| Formula | Symmetry | Case | Method | Remark | Result |
|---|---|---|---|---|---|
| Ra2PdO3 | Immm | (001) surface, 20.2 Å film | rMS-RPBEl | - | theoretical minimum direct energy gap 0.681 eV |
| AlRh2Ta | - | (110) thin film, around 10 Å in thickness | HSE06 | - | D(E) averaged from about 0.2 eV below to about 0.2 eV above EF 0.487 states/eV per atom |
| (110)-oriented tetragonal FH2K2Rb surface | I4/mmm | slab thickness = 5.6 Å | r²SCAN | - | surface energy per unit area 0.17 J/m2 |
| trigonal CrNbP | P31m | Cl substituting for P (Cl_P) (next to 6 Cr and 3 Nb), site fraction 1/9 | PBEsol | - | D(E) averaged from about 0.4 eV below to about 0.4 eV above EF 0.772 states/eV per atom; total magnetization of the cell 0.000 Bohr magnetons; largest single-site spin moment (m_max) 0.000 Bohr magnetons |
| Ta2PdS6 | C2/m | C substituting for S (site 3 of 3), 1 in 18 | r²SCAN-L | - | D(E) averaged from about 0.4 eV below to about 0.4 eV above EF 0.217 states/eV per atom |
| rhombohedral Sn4Ti6Zr | R-3m | - | PBEsol | - | D(E) averaged from about 0.4 eV below to about 0.4 eV above EF 1.029 states/eV per atom |
| cubic IrMoNbZr | F-43m | - | HSE06 | - | D(E) averaged from about 0.4 eV below to about 0.4 eV above EF 0.307 states/eV per atom; Voigt–Reuss–Hill shear modulus 107.3 GPa; VRH Young's modulus 278.4 GPa; second-order elastic constant C11 438.8 GPa; second-order elastic constant C12 124.2 GPa; second-order elastic constant C44 82.66 GPa |
| LaTi2Rh2 | I4/mmm | Ba substituting for La, 1 in 5 | BEEF-vdW | doubtful: it includes the strain energy of another functional's geometry | energy of substitution 1.16 eV |